Crystal, Symmetry, Method, Maximum longitudinal piezoelectric coefficient e_33* [C/m2], Largest longitudinal piezoelectric charge coefficient [pC/N], max. shear d coefficient [pC/N], Absolute value of the hydrostatic piezoelectric charge coefficient [pC/N], Maximum g_33 over all directions [mV m/N], Square of the maximum thickness-mode electromechanical coupling factor [%]
HgSO4, Pmn2_1, r2SCAN, 0.46, 12.4, 29.4, 2.9, 108, 2.1
InSbTe3, R3m, r2SCAN+rVV10 and r2SCAN, 3.44, 211, 443, 22.0, 162, 27.6
Al2BiP, I-42d, r2SCAN+rVV10 and r2SCAN, 0.13, 1.4, 2.7, 0.0, 12.0, 0.1
GeNb2O6, Cc, r2SCAN, 1.40, 6.5, 12.0, 6.8, 17.7, 2.5
calcium lanthanum hafnium oxide (CaLa2HfO6), R3, r2SCAN, 2.21, 19.0, 15.3, 16.0, 78.3, 15.9
GaInZnTeSe3, P1, r2SCAN+rVV10 and r2SCAN, 0.25, 3.9, 7.6, 0.5, 41.9, 0.8
zinc selenide (ZnSe), R3m, r2SCAN, 0.05, 0.6, 1.4, 0.5, 7.7, 0.0
bilayer ruthenate Ru2Ca3O7, -, PBEsol+U, 0.40, 3.9, 5.1, 0.1, 21.5, 0.4